Formula & Symmetry & Method & Calculated electronic band gap [eV] \\
\hline
Ti$_5$O$_9$(OH)$_2$ & No. 5 & r2SCAN meta-GGA & 2.4 \\
LiNiF6 & R-3 & r2SCAN+U & 0.0 \\